DFT results

## SbNS2F6 (C2/m)
HSE06 results
calculated least direct gap: 3.46 eV

## Sr3RuO5 (Pcca)
r2SCAN results
remark: the magnetic order is undecided
largest atomic moment: 1.10 μB
magnetisation: 0.18 T
size of the spin polarisation at Fermi level: 100 %
lead of parallel spins over the best other order: 0.0 meV per magnetic atom

## TbInZrS5 (C2/m)
r2SCAN+rVV10 results
volume: 22.0 Å³ per atom

## Cs3OI (Pm-3m)
r2SCAN results
formation energy: -1.38 eV per atom

## Ba2Sr2BeO5 (C2/m)
r2SCAN results
volume: 16.3 Å³ per atom

## CrNbRuSe6 (P1)
r2SCAN+rVV10 results
density: 6.36 g/cm³
energy above competing phases: 56 meV/atom
cohesive energy: 4.42 eV/atom
states at Fermi level: 0.27 per eV per atom

## YMn3Co2 (Cmmm)
r2SCAN results
bulk modulus: 95 GPa

## Ni3GaAs3 (Pmn2_1)
r2SCAN+rVV10 results
density: 7.52 g/cm³
energy above competing phases: 81 meV/atom
cohesive energy: 4.12 eV/atom
states at Fermi level: 0.29 per eV per atom

## Ga2B (P-3m1)
r2SCAN results
formation energy: 0.27 eV per atom

## silicon monosulfide (SiS) (Pmna)
r2SCAN+rVV10 results
net magnetic moment: 0.00 μB per atom

## ScTaO3S (P4/nmm)
r2SCAN+rVV10 results
density: 7.30 g/cm³
energy above competing phases: 191 meV/atom
cohesive energy: 6.87 eV/atom

## CrTiMoO6(110) surface (P-42_1m)
r2SCAN+U results
adsorption energy of O: 0.35 eV

## magnesium metaborate (MgB2O4) (I422)
r2SCAN results
bulk modulus: 139 GPa

## ZnNi2ZrO5 (P2_1/c)
r2SCAN+U results
largest atomic moment: 1.68 μB
magnetisation: 0.00 T
lead of parallel spins over the best other order: -79 meV per magnetic atom

## YScO2(O2) (P2_1/c)
r2SCAN results
net magnetic moment: 0.00 μB per atom

## ordered AlSe0.5S1.5 (P-1), without spin polarization
r2SCAN+rVV10 results
volume: 21.8 Å³ per atom

## CoO(OH) (Pmn21)
r2SCAN+rVV10 results
bulk modulus: 239 GPa

## Ti3Nb2Sb (P321)
r2SCAN results
volume: 17.8 Å³ per atom

## (KrF2)2·HF (Cm)
HSE06 results
calculated band gap: 4.98 eV

## W3Se2S14 (P1)
r2SCAN+D4 results
shear modulus: 12 GPa
Young's modulus: 32 GPa

## BaTiHO2 (P63/mmc)
r2SCAN results
largest atomic moment: 0.57 μB
magnetisation: 0.00 T
size of the spin polarisation at Fermi level: 0.00 %
lead of parallel spins over the best other order: -10 meV per magnetic atom

## AgGaSn2Bi4 (I-42m)
r2SCAN+rVV10 results
volume: 35.4 Å³ per atom

## SrCaCoN2 (C2/m)
r2SCAN results
remark: with a gain too small to trust
period of the spin spiral: 12 Å
angle from collinear of the spiral's nearest spins that turn: 74 °
twist of the spin spiral: 297 ° per nm

## Hf2VRu3 (P-3m1)
r2SCAN results
largest atomic moment: 1.30 μB
magnetisation: 0.00 T
size of the spin polarisation at Fermi level: 0.00 %
lead of parallel spins over the best other order: -75 meV per magnetic atom

## CuPdTe3 (P4/nmm)
r2SCAN+rVV10 results
density: 7.70 g/cm³
energy above competing phases: 126 meV/atom
cohesive energy: 3.33 eV/atom
states at Fermi level: 0.48 per eV per atom

## HgGeMoBr6 (P4/nmm)
r2SCAN+rVV10 results
net magnetic moment: 0.00 μB per atom

## BaSnRuO5 (R-3m)
r2SCAN results
volume: 12.8 Å³ per atom

## LiMgCdAlTe4 (I-4)
r2SCAN+rVV10 results
density: 4.47 g/cm³
cohesive energy: 3.11 eV/atom

## rocksalt magnesium selenide (Fm-3m)
HSE06 results
calculated least direct gap: 3.52 eV
calculated band gap with spin-orbit coupling: 2.51 eV
experimental value: MgSe (zinc blende, F-43m): band gap 4.05 eV (300 K); MgSe (zincblende, F-43m): band gap 4.0 eV

## Na3FeSc2Ir2O9 (R3m)
HSE06 results
calculated band gap: 1.51 eV

## InAlS3 (P6_1)
r2SCAN results
shear modulus: 19 GPa
Young's modulus: 47 GPa

## lithium iron fluorosulfate (LiFe(SO4)F) (P-1)
r2SCAN+U results
formation energy: -2.01 eV per atom